Q: What does r2SCAN meta-GGA give for intermetallic PtAgCu2 [R3m]?
A: The average DOS within approximately ±0.2 eV of the Fermi level is 0.322 states/eV per atom and the average electron speed at the Fermi level is 9.302 10⁵ m/s.

Task: estimate the r2SCAN+rVV10 result for Al2SeS [R3m] (+2.4% biaxial strain parallel to (0001), zero out-of-plane strain).
Answer: computed minimum direct energy gap 2.397 eV